{"formula": "SbTe", "sg": "Fm-3m", "xc": "HSE06", "calculated Eg [eV]": 0.00}
{"formula": "HfZr2Pt4Ge4", "sg": "Immm", "xc": "rev-vdW-DF2", "calculated Eg [eV]": 0.00}
{"formula": "InGa2BP4", "sg": "P-42m", "xc": "HSE06", "calculated Eg [eV]": 1.33}
{"formula": "Ru3Ir", "sg": "Immm", "xc": "PBEsol", "calculated Eg [eV]": 0.00}
{"formula": "Pt3AgAu", "sg": "P1", "xc": "r2SCAN", "calculated Eg [eV]": 0.00}
{"formula": "TaW3SSe7", "sg": "P3m1", "case": "uniaxial [11-20] strain of -1%", "xc": "HSE06+D3(BJ)", "calculated Eg [eV]": 0.00}
{"formula": "CaSiF6", "sg": "R-3", "case": "uniaxial [0001] strain of -1%", "xc": "vdW-DF2", "calculated Eg [eV]": 7.20}
{"formula": "CaMg5As4", "sg": "P-3m1", "xc": "LDA", "calculated Eg [eV]": 0.88}